Calculated properties

Compound	System	Theory	Remark	Si-H bond distance, charge state 0 [Å]	Harmonic Si–H stretching wavenumber in charge state 0 [cm^-1]	Si-H stretching-mode wavenumber including anharmonicity, charge state 0 [cm^-1]	Harmonic Si–D stretching frequency, charge state 0 [cm^-1]	Anharmonic Si-D stretch wavenumber at charge state 0 [cm^-1]
an O vacancy with added H and OH near the interface of SiO2 on Si(001) (model 3)	1.8 Å into the amorphous SiO2 from interface 1	DFT-r2SCAN	one site in one model; its depth differs with its charge; this method missed its lab check	1.488	2187	2120	1574	1539